Calculated properties

At the HSE06-D3(BJ)//r2SCAN+rVV10 level, the etch step (*O)3SiCl + HCl(g) + H2O(g) → (*O)2SiCl2 + *OH + H2O(g) (HCl breaking the Si-O back bond, with H2O as the proton's relay) on α-cristobalite SiO<sub>2</sub>(101) surface with a coverage of 4.9 Cl/nm² (1.63 nm² supercell) shows a vacuum-aligned lowest unoccupied level of the product slab, free of gaseous products of -1.44 eV. According to transition-state theory on PBEsol, a single Co adatom at an A step (with a square microfacet) of Zr(0001) (remark: the same calculation in r2SCAN+rVV10 missed its lab check on barriers; functionals disagree on its spin) has a rate constant k(25 °C) per path for terrace hops of 280000 s⁻¹, a rate constant k(100 °C) per path for terrace hops of 7.4e+06 s⁻¹, a rate constant k(250 °C) per path for terrace hops of 3.1e+08 s⁻¹ and a rate constant k(400 °C) per path for terrace hops of 2.5e+09 s⁻¹. According to r2SCAN with a full core hole, an O atom (neighbours Ga at 1.81 Å (which has 4 O), Ga at 1.90 Å (4 O), In at 2.13 Å (6 O); 3.4 Å from the defect) at an O vacancy (charge 0; the missing O was bonded to 1 In and 2 Ga; nearest metals In at 1.5 Å, Ga at 1.9 Å, In at 3.2 Å, Ga at 3.2 Å and Ga at 3.4 Å) in amorphous oxide of In and Ga in the atomic ratio 2:1 (1 eV broadening, energies calibrated against the measured ZnO peak) (remark: not checked against measurements; a learned potential made the glass; includes a lasting rearrangement of the glass) has an O K-edge σ<sub>abs</sub> at peak 1 of 2 of 1.11 Mb and an oxygen K-edge photoabsorption cross section at peak 2 of 2 of 0.96 Mb. According to r2SCAN+rVV10, a gain peak (mostly the symmetric C-H stretch of CH3 bonded to C) in the infrared difference spectrum (after less before, reacting groups only, field normal to the surface, 20 cm-1 line width) of the step Ge-H* + Hf(NEtMe)4 → Ge-Hf(NEtMe)3* + HNEtMe on Ge(100)-(2×1)-H phase with all dimers doubly occupied as H–Ge–Ge–H (1.3 nm² supercell) (remark: not checked against measurements; the product may have lower forms) has an increase in infrared intensity per cell (equivalent single line of the same height) of 57 km/mol. At the LAK on r2SCAN geometries level, an O atom (bonded to 2 Ga and 1 Zn; 3.48 Å from the defect) at interstitial H (charge +1; as a hydroxyl; nearest metals Ga at 2.3 Å, Ga at 2.6 Å, In at 2.7 Å, Zn at 3.0 Å and Ga at 3.2 Å) in amorphous oxide with a metal composition of In:Ga:Zn = 1:4:1 (remark: such values missed their lab check; a learned potential made the glass) shows a C_Q(¹⁷O) of 4.54 MHz. According to HSE06, a Si vacancy near the SiO<sub>2</sub>/4H-SiC interface on the polar faces (model 3) (0.6 Å into the 4H-SiC from interface 1, the Si face, (0001), of 4H-SiC against SiO2, at a site bonded to 3 C + 1 O, Fermi level at the VBM of 4H-SiC, against Si) (remark: one site in one model; not checked against measurements) has an E^f (q = -1) of 9.58 eV. According to r2SCAN+rVV10, the band of the rock of CH3 bonded to Si (the 3rd highest in wavenumber of 3 such; one mode per cell) at the reacting site after the step SiMe3Cl → SiMe3* + Cl* on bare (100) facet of TiN (1.2 nm² supercell) (remark: not checked against measurements; the product may have lower forms) has an infrared intensity per cell for polarization perpendicular to the surface of 0.0 km/mol. According to r2SCAN, vanadium on the lanthanum site in A-type La<sub>2</sub>O<sub>3</sub> (spin magnetic moments of 1 and 2 μB in charge states +1 and 0, respectively) (remark: such barriers missed their lab check, and real ones can be far lower) has a Marcus barrier for electron capture in charge state +1 of 0.04 eV. According to RPBE, diffusion of the pair of substitutional Al and a vacancy on Ta sites along the (0001) twin boundary in WC-type TaN (remark: not checked against measurements; not relaxed in its magnetic state) has a segregation energy relative to the same defect in bulk TaN (negative = favourable) of -1.33 eV. According to r2SCAN, a Zn atom (bonded to 4 O at 1.90 to 2.15 Å) in amorphous oxide of In and Zn in the atomic ratio 1:2 (sample 5, generated by quenching, no defect introduced) (remark: such values missed their lab check; a learned potential made the glass) has a ⁶⁷Zn quadrupolar coupling constant C_Q of 29.6 MHz and a η (EFG) of 0.70. According to r2SCAN, the (V<sub>O</sub>–Na<sub>Sn</sub>) defect complex in romarchite (SnO) (charge +1, atom: Na with 3 O at 2.27 to 2.31 Å, part of the defect) has a net Bader charge on Na in the ground state of 0.87 e. At the PBEsol level, monoclinic (P21/c) Hf0.5Zr0.5O2 with Gd on 12.5% of the cation sites, Si on 6.25% of the cation sites and compensating vacancies on 3.12% of the O sites (stress-free, one quasi-random Hf13Zr13Gd4Si2O62 cell) shows an average clamped static dielectric constant of 18.6, a minimum principal value of the static relative permittivity tensor at fixed strain of 16.2, a second-largest principal static permittivity at constant strain of 19.1 and a maximum principal static dielectric constant, strain-clamped of 20.4. At the TASK level, an As vacancy near the interface of Al2O3 on In0.5Ga0.5As(110) (9.1 Å into the In0.5Ga0.5As from interface 2, the lower (110) face of In0.5Ga0.5As against Al2O3, at a site bonded to 2 Ga + 2 In) (remark: one site in one model; one charge is only metastable; the defect moves or rebonds away from this site; the same calculation in HSE06 missed its lab check) shows an ε(-1/-3) − E<sub>VBM</sub>, In<sub>0.5</sub>Ga<sub>0.5</sub>As of 1.08 eV and an ε(-2/-3) − E<sub>VBM</sub>, In<sub>0.5</sub>Ga<sub>0.5</sub>As of 1.00 eV. According to RPBE, Ar at the Σ9 (221)[1-10] symmetric tilt grain boundary in bcc Mo (one solute atom per 0.89 nm²) (remark: only its sign in r2SCAN was checked against measurements) has a free-surface minus interface segregation energy per solute atom (Rice-Wang, negative = embrittling), with the solute at its as-cleaved surface site of -4.71 eV. According to ωB97M-V/SMD//B3LYP-D4, the aqueous reaction NH2OH + H16OSi10 (SMILES O[SiH]1[SiH]2[SiH2][SiH]3[SiH2][SiH]([SiH2]2)[SiH2][SiH]1[SiH2]3) → H17NO2Si10 (SMILES NO[Si]1(O)[SiH]2[SiH2][SiH]3[SiH2][SiH]([SiH2]2)[SiH2][SiH]1[SiH2]3) + H2 (un-ionized molecules at 1 M in pure water, without explicit solvation) (remark: checked against only a few measurements) has a ΔG of reaction (25 °C) of -66.5 kJ mol⁻¹ and an electronic energy of reaction of -68.9 kJ mol⁻¹. According to r2SCAN ΔSCF on r2SCAN+rVV10 geometries, a surface O atom (bonded to H and Hf, and to Mg of the adsorbate; level with the adsorbate-free surface's top heavy atom) beside the adsorbed product of the step O-H* + MgCp2 → O-Mg(C5H5)* + CpH on hydroxylated monoclinic HfO2(-111), with 2.3 terminal OH, 2.3 bridging OH and 2.3 H2O per nm² (coverage 0.76 per nm²) (remark: its lab check passed, but had no case like this; the product may have lower forms) has an O 1s core-level binding energy (CLBE, from the surface's pre-adsorption vacuum level, aligned to one measured peak) of 535.88 eV, an O 1s binding energy shift relative to the substrate peak of 1.14 eV, a ΔBE_initial(O 1s) vs. substrate peak of -0.16 eV and a final-state term of ΔE<sub>B</sub>(O 1s) relative to the substrate peak of 1.30 eV. At the optB88-vdW//rev-vdW-DF2 level, the reaction Rh(CH2CHCHCH2)(Cp)* + O* → Rh(cyclo[CCHCHCHCH])(CH2CHCHCH2)* + OH* on Rh(211) precovered with 7.9 O per nm² (1.78 nm² surface supercell) (remark: the same calculation in rev-vdW-DF2 missed its lab check on clean surfaces' barriers; the layer rearranges into a higher form than its reference, and a lower one may exist; the barrier may be too high, as the path starts above the reactants' lowest state; the surface itself rearranges) shows an activation energy relative to the separately adsorbed reactants of 1.86 eV. According to G0W0@ωB97X-D3(BJ)//ωB97X-D3(BJ), gaseous GaHFCl (name: chlorofluorohydridogallium) (remark: not checked against measurements) has a binding energy of occupied level 8 counted down from the HOMO, degenerate levels counted once of 25.2 eV, a binding energy of occupied level 9 counted down from the HOMO, degenerate levels counted once of 28.1 eV, a binding energy of occupied level 10 counted down from the HOMO, degenerate levels counted once of 28.1 eV and a binding energy of occupied level 11 counted down from the HOMO, degenerate levels counted once of 35.8 eV. At the r2SCAN+rVV10 level, orthorhombic (oIII, Pca2_1) ZrO<sub>2</sub> with 1.56% of its oxygen sites left vacant without charge compensation (biaxially strained (+2%) (111) film, Zr<sub>32</sub>O<sub>63</sub> cell, single-domain reversal with O anions crossing the cation planes, through the Pbcm structure) (remark: this method missed its lab check; real films switch at far lower fields) shows an intrinsic coercive field from the maximum slope of the switching path, forward of 14.1 MV/cm and an intrinsic coercive field from the maximum slope of the switching path, backward of 14.3 MV/cm. At the r2SCAN level, an O atom (bonded to 3 In; 3.69 Å from the defect) at interstitial H (charge -1; as a hydroxyl; nearest metals Zn at 2.6 Å, In at 2.7 Å, Ga at 2.8 Å, In at 2.9 Å and In at 2.9 Å) in amorphous In-Ga-Zn oxide (In:Ga:Zn = 5:1:6) (remark: such values missed their lab check; a learned potential made the glass; it may ionize in a larger cell; metals trap two of the electrons, and in HSE06 such forms are almost never as stable as charge +1) shows a C_Q(¹⁷O) of 4.99 MHz and a η (EFG) of 0.44. At the HSE06 level, the (B<sub>Si</sub>–Al<sub>Si</sub>) defect complex in beta-Si<sub>3</sub>N<sub>4</sub> (charge -1, spin 1/2, about Cs symmetry, nucleus: Si with 4 N at 1.73 to 1.74 Å, 3.39 Å from the atom with the most spin, mean of 2 alike) (remark: the isotropic part lacks core polarization) shows an isotropic hyperfine constant a(²⁹Si) of 2.72 MHz and a ²⁹Si dipolar hyperfine coupling T (A∥ = a<sub>iso</sub> + 2T) of -0.48 MHz. At the r2SCAN+rVV10 level, an O atom (bonded to O) of intact adsorbed O2 on bare W(110) (coverage 0.88 per nm²) (remark: at best metastable, as a reacted form is lower) shows a d_O-O of 1.27 angstrom and a height along the surface normal, measured from the adsorbate-free slab's topmost heavy atom of 3.3 angstrom. According to r2SCAN+rVV10, the reaction Y-O + NH3 → Y-NH2 + H-O of one molecule with one Y-O bond in a-Y<sub>2</sub>O<sub>3</sub> (for a single typical 2.16 Å bond, target Y 6-fold coordinated by O, leaving O 4-fold by Y at 87°, 100° and 105° to the bond) (remark: a learned potential made the glass; other bonds change too; the attacked bond doesn't fully break; includes a lasting rearrangement of the glass; includes a settling of the glass itself) has a change in zero-point energy on reaction (from the free molecule and the empty glass) of 0.07 eV. According to RPBE//rev-vdW-DF2, Ru(hfac)2(CO)2 adsorbed on Ru(0001) precovered with 3.8 NH per nm² (1.59 nm² cell, hfac: hexafluoroacetylacetonate) (remark: the same calculation in rev-vdW-DF2 missed its lab check on clean surfaces) has an adsorption energy E<sub>ads</sub> (negative = bound) of 0.99 eV and a change in adsorption energy relative to the clean surface (positive = weaker binding) of -0.04 eV.